Computed values

Rb2(NO2)Br [C2]; r2SCAN; magnetic moment per atom: 0.00 μ_B/atom
PbCd5Ti7O20 [P1]; LDA; magnetic moment per atom: 0.00 μ_B/atom
InTa2S4 [Pmm2]; r2SCAN+rVV10; magnetic moment per atom: 0.00 μ_B/atom
CaInSn3Sb3 [Pm-3m]; r2SCAN+rVV10; magnetic moment per atom: 0.00 μ_B/atom
KLiZrF6 [F-43m]; r2SCAN; magnetic moment per atom: 0.00 μ_B/atom
BaAuO2 [P4/mmm]; r2SCAN+rVV10; magnetic moment per atom: 0.00 μ_B/atom
Mo2CoB4 [Immm]; r2SCAN; magnetic moment per atom: 0.00 μ_B/atom
SnP2S7 [C2]; r2SCAN+rVV10; magnetic moment per atom: 0.00 μ_B/atom
SrIr2GeAs [I4mm]; r2SCAN; magnetic moment per atom: 0.00 μ_B/atom
LiInSe [Pnma]; HSE06+D3; magnetic moment per atom: 0.00 μ_B/atom
matlockite-type BaClF [P4/nmm]; r2SCAN; magnetic moment per atom: 0.00 μ_B/atom
ScGaS2 [R-3m]; r2SCAN; magnetic moment per atom: 0.00 μ_B/atom
LaHoO2Te [P4/nmm]; r2SCAN (remark: 4f moments left out); magnetic moment per atom: 0.00 μ_B/atom
CaPoF6 [R-3]; r2SCAN+rVV10; magnetic moment per atom: 0.00 μ_B/atom
Cs2Nb3Sn5Br [R-3m]; r2SCAN; magnetic moment per atom: 0.00 μ_B/atom
delafossite AgTaN2; HSE06+D3; magnetic moment per atom: 0.00 μ_B/atom
KYCdTe3 [R3m]; r2SCAN+rVV10; magnetic moment per atom: 0.00 μ_B/atom
LaIr2Ge7 [Cmmm]; r2SCAN; magnetic moment per atom: 0.00 μ_B/atom
LiPdBi [F-43m]; r2SCAN; magnetic moment per atom: 0.00 μ_B/atom
Li5Al4Sn [P4/mmm]; r2SCAN; magnetic moment per atom: 0.00 μ_B/atom
RuSb [Pnma]; r2SCAN; magnetic moment per atom: 0.00 μ_B/atom
BaPtSe6 [R-3]; PBE; magnetic moment per atom: 0.00 μ_B/atom
PdBe5 [P6_3mc]; r2SCAN; magnetic moment per atom: 0.00 μ_B/atom
TlGe2IBr4 [I4/mcm]; r2SCAN; magnetic moment per atom: 0.00 μ_B/atom